Calculated properties

r2SCAN predicts that Al$_2$Ca$_3$P$_4$ (space group C2/c) has an rms displacement u$_{rms}$ of Ca along [100] at T = 298 K of 0.094 Å, a b-axis RMS displacement of Ca at 298 K of 0.091 Å, a √⟨u_c²⟩ of Ca at 298 K of 0.126 Å, an rms displacement u$_{rms}$ of Al along [100] at T = 298 K of 0.085 Å, a b-axis RMS displacement of Al at 298 K of 0.081 Å and a √⟨u_c²⟩ of Al at 298 K of 0.086 Å.